DFT results

Q: What does DFT-PBEsol give for a neutral Sb$_{i}$ center in ordered InAs$_{0.25}$Sb$_{0.75}$ (space group #6) (32-atom cell, from the pure elements)?
A: The defect formation energy is 1.81 eV.

Task: estimate the DFT-r2SCAN result for a neutral Va$_{Cl}$ center (site 3 of 3) in CuFeCl$_{3}$Br (space group #1) (24-atom cell, from the pure elements) (remark: doubtful: it includes the strain energy of another functional's geometry).
Answer: defect formation energy 2.26 eV

Q: What does SevenNet-l3i5 (machine-learned potential) give for a neutral Co vacancy (next to 12 Co) in TaCo7 (space group Fm-3m) (32-atom cell, Ta-rich)?
A: The defect formation energy is 1.39 eV.

Q: What does DFT-HSE06 give for a neutral Va$_{Ag}$ center (site 1 of 2) in Cs$_{2}$Ag$_{2}$ZrS$_{3}$Se (space group #1) (36-atom cell, from the pure elements) (remark: doubtful: it includes the strain energy of another functional's geometry)?
A: The defect formation energy is 1.93 eV.